Within r²SCAN+rVV10, the monoclinic Lu<sub>2</sub>WO<sub>6</sub>(001)/cubic Si(110) interface is found to have an interfacial work of separation of 2.08 J m⁻², a shortest film–substrate distance of 1.69 Å and an interface dipole barrier of -1.47 eV. F-43m ScPdSb(110) on C2/m Sc2Si2O7(010) was studied in r²SCAN+rVV10 with HSE06 band edges, where its valence band offset of the film with respect to the substrate equals 4.86 eV and its conduction band offset of the film with respect to the substrate equals -1.13 eV. Within r²SCAN, the a-Al<sub>2</sub>O<sub>3</sub>/crystalline AuRe interface, with 7 interfacial O atoms per nm² (remark: a learned potential made the glass) is found to have a vacuum work function of the separated metal slab of 5.801 eV and an ideal work of separation with unrelaxed surfaces of 1.864 J m⁻². the cubic C(111)/hexagonal Si<sub>3</sub>N<sub>4</sub>(0001) interface was studied in r²SCAN+rVV10, where its shortest film–substrate distance equals 1.53 Å. the interface of Ge with SiGe (Ge content 65.625%) on Ge(110) was studied in HSE06 with spin–orbit coupling, where its conduction band offset of the second layer with respect to the first layer equals -0.037 eV, its valence band offset of the first layer with respect to the second layer equals 0.223 eV, its calculated E<sub>g</sub>(first layer) equals 0.716 eV and its calculated E<sub>g</sub>(second layer) equals 0.902 eV. the a-ZrO<sub>2</sub>/crystalline Mo<sub>3</sub>ZrC<sub>4</sub> interface was studied in r²SCAN with HSE06 band edges (remark: a learned potential made the glass; doubtful), where its Φ<sub>Bp</sub> equals 3.865 eV. Within HSE06 with spin–orbit coupling, the interface of InGaSb (In content 25%) with InAlAs (In content 81.25%) on InAs(001) is found to have a conduction band offset of the second layer with respect to the first layer of -0.577 eV, a valence band offset of the first layer with respect to the second layer of 0.754 eV, a calculated E<sub>g</sub>(first layer) of 0.411 eV and a calculated E<sub>g</sub>(second layer) of 0.589 eV. the a-HfO<sub>2</sub>/crystalline Hf<sub>3</sub>WN<sub>4</sub> interface, with 4.5 interfacial O atoms per nm² was studied in r²SCAN (remark: a learned potential made the glass), where its vacuum work function of the separated metal slab equals 5.493 eV.